Simulation summary

According to transition-state theory on r2SCAN+rVV10, the reaction Ru(tmm)(CO)3 → Ru(tmm)(CO)2* + CO (Ru(tmm)(CO)3 = tricarbonyl(trimethylenemethane)ruthenium) at a full inhibitor layer of (dimethylamino)dimethyl(octyl)silane (bound by SiMe2(nOct)(NMe2) + H* → SiC10H23* + C2H7N; 2.8 per nm²) on amorphous SiO2 with 4.1 OH/nm² (1.45 nm² cell, gas at 10 Pa) (remark: not checked against measurements; from a constrained structure, not a true saddle; one patch of a glass that a learned potential made; the final products' energy is unknown; the slab has a lower form; with estimated vibrations) has a common logarithm of the net per-site reaction rate in s⁻¹ at 150 °C, competition from other reactions ignored of -43.2, a common logarithm of the net per-site reaction rate in s⁻¹ at 250 °C, competition from other reactions ignored of -35.3 and a common logarithm of the net per-site reaction rate in s⁻¹ at 350 °C, competition from other reactions ignored of -29.9. At the transition-state theory on r2SCAN+rVV10 level, the reaction O-H* + HfCl4 → O-HfCl3* + HCl at a full inhibitor layer of phenylphosphonic acid (bound by PhPO3H2 + OH* → PC6H5O3* + H* + H2O; 3.3 per nm²), less one molecule per cell, on amorphous HfO2 with 6.7 OH per nm² (1.19 nm² cell, gas at 10 Pa) (remark: not checked against measurements; from a constrained structure, not a true saddle; one patch of a glass that a learned potential made; the true top may be higher; with estimated vibrations) shows a common logarithm of the net per-site reaction rate in s⁻¹ at 150 °C, competition from other reactions ignored of -1.1, a common logarithm of the net per-site reaction rate in s⁻¹ at 250 °C, competition from other reactions ignored of 1.5 and a common logarithm of the net per-site reaction rate in s⁻¹ at 350 °C, competition from other reactions ignored of 1.7. At the transition-state theory on r2SCAN+rVV10 level, the reaction WF6 → WF5* + F* at a full inhibitor layer of (dimethylamino)trimethylsilane (bound by SiMe3(NMe2) + H* → SiC3H9* + C2H7N; 2.7 per nm²) on amorphous Al2O3 with 7.2 OH/nm² (1.11 nm² cell, gas at 10 Pa) (remark: not checked against measurements; one patch of a glass that a learned potential made; the product can fall back, so it assumes a further step that takes 1 s; the slab has a lower form; with estimated vibrations) shows a common logarithm of the net per-site reaction rate in s⁻¹ at 250 °C, competition from other reactions ignored of -20.5, a common logarithm of the net per-site reaction rate in s⁻¹ at 400 °C, competition from other reactions ignored of -18.8 and a common logarithm of the net per-site reaction rate in s⁻¹ at 550 °C, competition from other reactions ignored of -17.8. According to transition-state theory on r2SCAN+rVV10, the reaction MoF6 → MoF5* + F* on Ru(0001), with a full layer of H in fcc hollows (1.01 nm² cell, gas at 10 Pa) (remark: this method missed its lab check on sticking probabilities; a structure isn't fully relaxed; another reaction may be faster; the product can fall back, so it assumes a further step that takes 1 s; the saddle may be that of another motion) has a common logarithm of the net per-site reaction rate in s⁻¹ at 150 °C, competition from other reactions ignored of -20.5, a common logarithm of the net per-site reaction rate in s⁻¹ at 250 °C, competition from other reactions ignored of -18.5, a common logarithm of the net per-site reaction rate in s⁻¹ at 350 °C, competition from other reactions ignored of -17.2 and a common logarithm of the net per-site reaction rate in s⁻¹ at 450 °C, competition from other reactions ignored of -16.2. At the transition-state theory on optB88-vdW//r2SCAN+rVV10 level, the reaction MoF6 → MoF5* + F* at a full inhibitor layer of aniline (bound by aniline → C6H6N* + ½ H2; 2.7 per nm²) on bare W(110) (1.48 nm² cell, gas at 10 Pa) (remark: not checked against measurements; from a constrained structure, not a true saddle; the product can fall back, so it assumes a further step that takes 1 s; with estimated vibrations) shows a common logarithm of the net per-site reaction rate in s⁻¹ at 250 °C, competition from other reactions ignored of 0.6, a common logarithm of the net per-site reaction rate in s⁻¹ at 400 °C, competition from other reactions ignored of 0.5 and a common logarithm of the net per-site reaction rate in s⁻¹ at 550 °C, competition from other reactions ignored of 0.1. According to transition-state theory on r2SCAN+rVV10, the reaction 2 PC6H6O3* → PC6H6O2* + PC6H5O3* + HO* at a full inhibitor layer of phenylphosphonic acid (bound by PhPO3H2 → PC6H6O3* + ½ H2; 4.7 per nm²) on bare Cu(111) slab (1.48 nm² cell) (remark: this method missed its lab check on layers' densities and losses; faster ways of decomposing weren't searched; other bonds change too; the product can fall back, so it assumes a further step that takes 1 s; the products may lie far above their lowest places; with estimated vibrations) has a common logarithm of the net per-site reaction rate in s⁻¹ at 150 °C, competition from other reactions ignored of -25.0, a common logarithm of the net per-site reaction rate in s⁻¹ at 250 °C, competition from other reactions ignored of -20.2, a common logarithm of the net per-site reaction rate in s⁻¹ at 350 °C, competition from other reactions ignored of -16.9 and a common logarithm of the net per-site reaction rate in s⁻¹ at 450 °C, competition from other reactions ignored of -14.6. According to transition-state theory on optB88-vdW//r2SCAN+rVV10, the reaction C4H12NOSi* + H2 → C4H13NOSi + H* at a full inhibitor layer of bis(dimethylamino)dimethylsilane (bound by SiMe2(NMe2)2 + H* → SiC4H12N* + C2H7N; 2.0 per nm²) on amorphous MoO3 surface bearing 4.1 OH groups per square nanometer, a model of the native oxide on Mo metal (1.46 nm² cell, gas at 10 Pa) (remark: r2SCAN+rVV10 missed its lab check on layers' densities and losses; one patch of a glass that a learned potential made; with estimated vibrations) has a common logarithm of the net per-site reaction rate in s⁻¹ at 150 °C, competition from other reactions ignored of -19.4, a common logarithm of the net per-site reaction rate in s⁻¹ at 250 °C, competition from other reactions ignored of -14.9, a common logarithm of the net per-site reaction rate in s⁻¹ at 350 °C, competition from other reactions ignored of -11.9 and a common logarithm of the net per-site reaction rate in s⁻¹ at 450 °C, competition from other reactions ignored of -9.7. According to transition-state theory on rev-vdW-DF2//r2SCAN+rVV10, the reaction MoO2Cl2 → MoO2Cl* + Cl* on bare β-Mo2N(001) (1.44 nm² cell, gas at 10 Pa) (remark: this method missed its lab check on sticking probabilities; its electronic state is in doubt; r2SCAN+rVV10's magnetism here may be an artefact; the product can fall back, so it assumes a further step that takes 1 s; the slab has a lower form) has a common logarithm of the net per-site reaction rate in s⁻¹ at 150 °C, competition from other reactions ignored of -3.4, a common logarithm of the net per-site reaction rate in s⁻¹ at 250 °C, competition from other reactions ignored of -2.6, a common logarithm of the net per-site reaction rate in s⁻¹ at 350 °C, competition from other reactions ignored of -2.1 and a common logarithm of the net per-site reaction rate in s⁻¹ at 450 °C, competition from other reactions ignored of -1.7. According to transition-state theory on rev-vdW-DF2//r2SCAN+rVV10, the reaction [C2H6N]* + Ru(EtCp)2 → EtCp* + [C2H6N]Ru(EtCp) (Ru(EtCp)2 = bis(ethylcyclopentadienyl)ruthenium) at a full inhibitor layer of (dimethylamino)trimethylsilane (bound by SiMe3(NMe2) → SiC3H9* + C2H6N*; 1.1 per nm²) on Mo(110), with half a layer of O in threefold hollows (2×1) (1.82 nm² cell, gas at 10 Pa) (remark: not checked against measurements; a structure isn't fully relaxed; from a constrained structure, not a true saddle; the products lie above the transition state; with estimated vibrations) has a common logarithm of the net per-site reaction rate in s⁻¹ at 150 °C, competition from other reactions ignored of -32.7, a common logarithm of the net per-site reaction rate in s⁻¹ at 250 °C, competition from other reactions ignored of -25.8 and a common logarithm of the net per-site reaction rate in s⁻¹ at 350 °C, competition from other reactions ignored of -21.3. According to transition-state theory on r2SCAN+rVV10, the reaction C6H11* + H2 → C6H12 + H* at a full inhibitor layer of 3-hexyne (bound by hexyne + H* → C6H11*; 2.7 per nm²) on amorphous WO3 with 4.1 OH/nm² (model of the native oxide on W) (1.46 nm² cell, gas at 10 Pa) (remark: this method missed its lab check on layers' densities and losses; an approximate top, which may be no true saddle; one patch of a glass that a learned potential made; the loss may only thin the layer; with estimated vibrations) has a common logarithm of the net per-site reaction rate in s⁻¹ at 150 °C, competition from other reactions ignored of -28.4, a common logarithm of the net per-site reaction rate in s⁻¹ at 250 °C, competition from other reactions ignored of -22.3, a common logarithm of the net per-site reaction rate in s⁻¹ at 350 °C, competition from other reactions ignored of -18.1 and a common logarithm of the net per-site reaction rate in s⁻¹ at 450 °C, competition from other reactions ignored of -15.1. According to transition-state theory on rev-vdW-DF2//r2SCAN+rVV10, the reaction MoOCl4 → MoOCl3* + Cl* on bare cubic-phase TaN(100) with a distortion (1.54 nm² cell, gas at 10 Pa) (remark: this method missed its lab check on sticking probabilities; a bond of the adsorbed molecule is much longer than in the gas; a structure isn't fully relaxed; its electronic state is in doubt; other bonds change too; the ideal slab's distortion is peculiar to this cell) has a common logarithm of the net per-site reaction rate in s⁻¹ at 150 °C, competition from other reactions ignored of 4.2, a common logarithm of the net per-site reaction rate in s⁻¹ at 250 °C, competition from other reactions ignored of 4.1, a common logarithm of the net per-site reaction rate in s⁻¹ at 350 °C, competition from other reactions ignored of 3.8 and a common logarithm of the net per-site reaction rate in s⁻¹ at 450 °C, competition from other reactions ignored of 3.4. At the transition-state theory on r2SCAN+rVV10 level, the reaction O-[C5H13O2Si]* + MoCl5 → O-MoCl4* + [C5H13O2Si]Cl* at a full inhibitor layer of trimethoxy(propyl)silane (bound by Si(nPr)(OMe)3 + H* → SiC5H13O2* + CH4O; 2.3 per nm²), less one molecule per cell, on hydroxylated ZrO2(-111) in the monoclinic phase, with 4.5 bridging OH/nm² (1.33 nm² cell, gas at 10 Pa) (remark: not checked against measurements; an unconfirmed saddle; other bonds change too; the product can fall back, so it assumes a further step that takes 1 s; with estimated vibrations) shows a common logarithm of the net per-site reaction rate in s⁻¹ at 250 °C, competition from other reactions ignored of 4.0, a common logarithm of the net per-site reaction rate in s⁻¹ at 400 °C, competition from other reactions ignored of 3.6 and a common logarithm of the net per-site reaction rate in s⁻¹ at 550 °C, competition from other reactions ignored of 1.0. At the transition-state theory on rev-vdW-DF2//r2SCAN+rVV10 level, the reaction [C4H9S]* + Ru(EtCp)2 → EtCp* + [C4H9S]Ru(EtCp) (Ru(EtCp)2 = bis(ethylcyclopentadienyl)ruthenium) at a full inhibitor layer of butanethiol (bound by BuSH → C4H9S* + ½ H2; 6.5 per nm²) on clean (110) surface of NiAl (0.92 nm² cell, gas at 10 Pa) (remark: not checked against measurements; a surface atom is drawn up, over an unknown barrier; an inhibitor lifts off the surface, over an unknown barrier; crowded by its periodic images; from a constrained structure, not a true saddle; the final products' energy is unknown; with estimated vibrations) shows a common logarithm of the net per-site reaction rate in s⁻¹ at 150 °C, competition from other reactions ignored of -48.1, a common logarithm of the net per-site reaction rate in s⁻¹ at 250 °C, competition from other reactions ignored of -39.0 and a common logarithm of the net per-site reaction rate in s⁻¹ at 350 °C, competition from other reactions ignored of -32.8. At the transition-state theory on optB88-vdW//r2SCAN+rVV10 level, the reaction N-H* + Hf(NEtMe)4 → N-Hf(NEtMe)3* + HNEtMe (Hf(NEtMe)4 = tetrakis(ethylmethylamido)hafnium) on TiN(111), with a full layer of NH in the places of the next N (1.47 nm² cell, gas at 10 Pa) (remark: r2SCAN+rVV10 missed its lab check on sticking probabilities; from a constrained structure, not a true saddle; with estimated vibrations) shows a common logarithm of the net per-site reaction rate in s⁻¹ at 150 °C, competition from other reactions ignored of -7.9, a common logarithm of the net per-site reaction rate in s⁻¹ at 250 °C, competition from other reactions ignored of -7.8, a common logarithm of the net per-site reaction rate in s⁻¹ at 350 °C, competition from other reactions ignored of -7.7 and a common logarithm of the net per-site reaction rate in s⁻¹ at 450 °C, competition from other reactions ignored of -7.6. According to transition-state theory on HSE06-D3(BJ)//r2SCAN+rVV10, the reaction N-H* + HfCl4 → N-HfCl3* + HCl at a full inhibitor layer of phenol (bound by phenol → C6H5O* + H*; 1.7 per nm²), less one molecule per cell, on non-crystalline Si3N4 with 4.3 surface NH2 and 4.3 surface NH per square nanometer (1.16 nm² cell, gas at 10 Pa) (remark: not checked against measurements; its edge-sharing tetrahedra may be unusually reactive; one patch of a glass that a learned potential made; the slab has a lower form; with estimated vibrations) has a common logarithm of the net per-site reaction rate in s⁻¹ at 150 °C, competition from other reactions ignored of 2.9, a common logarithm of the net per-site reaction rate in s⁻¹ at 250 °C, competition from other reactions ignored of 4.1 and a common logarithm of the net per-site reaction rate in s⁻¹ at 350 °C, competition from other reactions ignored of 4.1. At the transition-state theory on r2SCAN+rVV10 level, the reaction [C2H5O]* + MoCl5 → Cl* + [C2H5O]MoCl4* at a full inhibitor layer of ethanol (bound by EtOH → C2H5O* + ½ H2; 5.4 per nm²) on bare Co(0001) (1.47 nm² cell, gas at 10 Pa) (remark: not checked against measurements; from a constrained structure, not a true saddle; the adsorbed precursor is ionized, so this holds only at about one per cell; the product can fall back, so it assumes a further step that takes 1 s; the rate leaves out the wait in a deeper state, so may be far too fast; the separated products may be too high; the top may be a constrained point on the way into the layer; with estimated vibrations) shows a common logarithm of the net per-site reaction rate in s⁻¹ at 250 °C, competition from other reactions ignored of 4.1, a common logarithm of the net per-site reaction rate in s⁻¹ at 400 °C, competition from other reactions ignored of 3.8 and a common logarithm of the net per-site reaction rate in s⁻¹ at 550 °C, competition from other reactions ignored of 1.3. At the transition-state theory on HSE06-D3(BJ)//r2SCAN+rVV10 level, the reaction Si-H* + Hf(NEtMe)4 → Si-NEtMe* + HfH(NEtMe)3 (Hf(NEtMe)4 = tetrakis(ethylmethylamido)hafnium) on (2×1)-reconstructed Si0.5Ge0.5(100) with each dimer atom capped by one H (1.22 nm² cell, gas at 10 Pa) (remark: r2SCAN+rVV10 missed its lab check on sticking probabilities; a lower path may exist; crowded by its periodic images; one random arrangement of the alloy; with estimated vibrations) shows a common logarithm of the net per-site reaction rate in s⁻¹ at 150 °C, competition from other reactions ignored of -2.8, a common logarithm of the net per-site reaction rate in s⁻¹ at 250 °C, competition from other reactions ignored of -2.8, a common logarithm of the net per-site reaction rate in s⁻¹ at 350 °C, competition from other reactions ignored of -2.8 and a common logarithm of the net per-site reaction rate in s⁻¹ at 450 °C, competition from other reactions ignored of -2.7. According to transition-state theory on optB88-vdW//r2SCAN+rVV10, the reaction Ru(dmbd)(CO)2* + H2 → Ru(dmbd)(CO)(H2)* + CO on Si(100)-(2×1), with one H on each dimer atom, carrying the product of Ru(dmbd)(CO)3 → Ru(dmbd)(CO)2* + CO (1.18 nm² cell, gas at 10 Pa) (remark: not checked against measurements; other bonds change too) has a common logarithm of the net per-site reaction rate in s⁻¹ at 150 °C, competition from other reactions ignored of -17.3, a common logarithm of the net per-site reaction rate in s⁻¹ at 250 °C, competition from other reactions ignored of -13.1, a common logarithm of the net per-site reaction rate in s⁻¹ at 350 °C, competition from other reactions ignored of -10.2 and a common logarithm of the net per-site reaction rate in s⁻¹ at 450 °C, competition from other reactions ignored of -8.2. According to transition-state theory on optB88-vdW//r2SCAN+rVV10, the reaction Si3H8 → SiH(SiH3)2* + H* on clean Ge(100)-p(2×2) with buckled dimers (1.28 nm² cell, gas at 10 Pa) (remark: r2SCAN+rVV10 missed its lab check on sticking probabilities; a lower path may exist) has a common logarithm of the net per-site reaction rate in s⁻¹ at 150 °C, competition from other reactions ignored of 0.4, a common logarithm of the net per-site reaction rate in s⁻¹ at 250 °C, competition from other reactions ignored of 0.2, a common logarithm of the net per-site reaction rate in s⁻¹ at 350 °C, competition from other reactions ignored of -0.1 and a common logarithm of the net per-site reaction rate in s⁻¹ at 450 °C, competition from other reactions ignored of -1.5. According to transition-state theory on HSE06-D3(BJ)//r2SCAN+rVV10, the reaction MoCp2H2 → MoH(C5H5)2* + H* (MoCp2H2 = bis(cyclopentadienyl)dihydridomolybdenum) on amorphous Ta2O5 with 4.7 OH/nm² (1.27 nm² cell, gas at 10 Pa) (remark: r2SCAN+rVV10 missed its lab check on sticking probabilities; one patch of a glass that a learned potential made; the product can fall back, so it assumes a further step that takes 1 s; the slab has a lower form; with estimated vibrations) has a common logarithm of the net per-site reaction rate in s⁻¹ at 150 °C, competition from other reactions ignored of -12.6, a common logarithm of the net per-site reaction rate in s⁻¹ at 250 °C, competition from other reactions ignored of -10.3, a common logarithm of the net per-site reaction rate in s⁻¹ at 350 °C, competition from other reactions ignored of -10.2 and a common logarithm of the net per-site reaction rate in s⁻¹ at 450 °C, competition from other reactions ignored of -10.7. At the transition-state theory on r2SCAN+rVV10 level, the reaction O-H* + MoO2Cl2 → O-MoO2Cl* + HCl at a full inhibitor layer of butanethiol (bound by BuSH + OH* → C4H9S* + H2O; 5.7 per nm²), less one molecule per cell, on wurtzite CoO(0001) with 5.7 bridging OH per nm² (a model of cobalt's native oxide) (1.40 nm² cell, gas at 10 Pa) (remark: not checked against measurements; from a constrained structure, not a true saddle; its electronic state is in doubt; the top may be a constrained point on the way into the layer; with estimated vibrations) shows a common logarithm of the net per-site reaction rate in s⁻¹ at 250 °C, competition from other reactions ignored of 1.7, a common logarithm of the net per-site reaction rate in s⁻¹ at 400 °C, competition from other reactions ignored of 1.2 and a common logarithm of the net per-site reaction rate in s⁻¹ at 550 °C, competition from other reactions ignored of 0.9. According to transition-state theory on optB88-vdW//r2SCAN+rVV10, the reaction Ru(EtCp)2 → C14H17Ru* + H* (by C-H scission; Ru(EtCp)2 = bis(ethylcyclopentadienyl)ruthenium) at a full inhibitor layer of butanethiol (bound by BuSH + OH* → C4H9S* + H2O; 3.8 per nm²), less one molecule per cell, on model Ru native oxide: disordered RuO2 overlayer on Ru(0001), 3.8 OH per nm² (1.57 nm² cell, gas at 10 Pa) (remark: not checked against measurements; an unconfirmed saddle; its electronic state is in doubt; one patch of a glass that a learned potential made; the product can fall back, so it assumes a further step that takes 1 s; the reference layer relaxed to a lower form; with estimated vibrations) has a common logarithm of the net per-site reaction rate in s⁻¹ at 150 °C, competition from other reactions ignored of -26.2, a common logarithm of the net per-site reaction rate in s⁻¹ at 250 °C, competition from other reactions ignored of -24.0 and a common logarithm of the net per-site reaction rate in s⁻¹ at 350 °C, competition from other reactions ignored of -22.5.